formula & symmetry & functional & remark & result \\
\hline
LiNa5S3 & Imm2 & DFT-PBEsol & - & atomic volume 22 Å³ per atom \\
AuInPdSn & P3m1 & DFT-r2SCAN & without LO-TO splitting & highest Γ-point phonon frequency 189 cm⁻¹ \\